Y3Co2Ga (P4/mmm), -1.5% equibiaxial strain in (001) by LDA (VWN) (remark: doubtful) → net magnetic moment μ 0.13 μB per atom
LaMnAsO6 (P312) by r2SCAN → net magnetic moment μ 0.33 μB per atom